{"formula": "(010) Ag2SiSeTe2 surface", "sg": "Cmc2_1", "case": "3.7 Å thick layer", "xc": "HSE06", "mean distance to the nearest neighbour [Å]": 2.428, "distance between the film's outermost nuclei [Å]": 2.367, "shortest distance between two atoms [Å]": 2.183}
{"formula": "Ti2TaZn6", "sg": "P6/mmm", "case": "Ag_Zn, 1-in-18 replacement", "xc": "r2SCAN+SOC", "density of states within about 0.4 eV of the Fermi level [states/eV per atom]": 0.648}
{"formula": "Sn2PtSe6", "sg": "P-31m", "xc": "vdW-DF2", "hole mass (harmonic mean over directions) [m_e]": 0.310}
{"formula": "YFeCo3B", "sg": "P6/mmm", "case": "Al_B, 1-in-6 replacement", "xc": "HSE06", "remark": "doubtful: it includes the strain energy of another functional's geometry", "substitution energy [eV]": 0.80}
{"formula": "U2SbN2", "sg": "I4/mmm", "xc": "HSE06", "net moment [μB per atom]": 0.61}
{"formula": "Fe2PtNi2", "sg": "P4mm", "case": "Al_Ni (site 1 of 4), x_Al = 25%", "xc": "r2SCAN", "density of states within about 0.4 eV of the Fermi level [states/eV per atom]": 0.751, "spin polarisation near the Fermi level [%]": -52.69, "net spin moment of the cell [μB]": 13.87, "largest spin moment on one atom [μB]": 3.208}
{"formula": "Ti2V2Mn", "sg": "I4/mmm", "xc": "PBEsol", "density of states within about 0.2 eV of the Fermi level [states/eV per atom]": 1.324}
{"formula": "(11-20) Au5CuSn6 surface", "sg": "P-31m", "case": "11.2 Å thick layer", "xc": "HSE06", "remark": "doubtful: it includes the strain energy of another functional's geometry", "surface energy [J/m²]": 0.66}
{"formula": "Ti5Ge3", "sg": "P6_3/mcm", "case": "Fe_Ge, 1-in-12 replacement", "xc": "r2SCAN+rVV10", "density of states within about 0.4 eV of the Fermi level [states/eV per atom]": 0.741}
{"formula": "ScRu6P4", "sg": "P-6m2", "case": "H_i (q = 0), 33-atom cell, μi = μi(pure element)", "xc": "r2SCAN", "defect formation energy [eV]": 0.42}
{"formula": "(010) Y5S6 surface", "sg": "C2/m", "case": "11.5 Å thick layer", "xc": "r2SCAN+SOC", "remark": "doubtful: the average over energy may be far from the value at the Fermi level itself, and can even change the other way", "density of states within about 0.2 eV of the Fermi level [states/eV per atom]": 0.426}
{"formula": "MgYPd", "sg": "P-62m", "case": "Ag_Mg, 1-in-9 replacement", "xc": "r2SCAN+rVV10", "density of states within about 0.4 eV of the Fermi level [states/eV per atom]": 0.692}
{"formula": "Ni5PtAl2", "sg": "I4/mmm", "xc": "PBEsol", "density of states within about 0.4 eV of the Fermi level [states/eV per atom]": 0.911, "spin polarisation near the Fermi level [%]": -24.36, "shear modulus (Hill average) [GPa]": 97.38, "Young's modulus (Hill average) [GPa]": 253.1, "largest spin moment on one atom [μB]": 0.307, "energy of mixing from Ni3Al and Pt3Al in the Pm-3m structure [meV/atom]": -8.099}
{"formula": "(010) CaPtSi surface", "sg": "Pnma", "case": "8.7 Å thick layer", "xc": "rev-vdW-DF2", "work function [eV]": 3.59}
{"formula": "Co6NiAgCu4", "sg": "Cm", "xc": "r2SCAN", "Poisson's ratio (Hill average)": 0.330, "longitudinal speed of sound in a polycrystal [km/s]": 5.268, "transverse speed of sound in a polycrystal [km/s]": 2.657, "elastic Debye temperature [K]": 391.2}
{"formula": "In5AlP3Sb3", "sg": "Cm", "case": "Te_Sb (next to 4 In), 1-in-9 replacement", "xc": "PET-OMat-S (machine-learned potential)", "substitution energy [eV]": -0.49}